Compound	Symmetry	Case	Method	Frequency below which phonons contribute 50% of κL [cm-1]	Frequency below which phonons contribute 90% of κL [cm-1]
Mg₃VO₄	Cmmm	T = 600 K	r²SCAN+U	148	346
Ca₆MnN₅	P6₃/mcm	T = 600 K	r2SCAN meta-GGA	73	216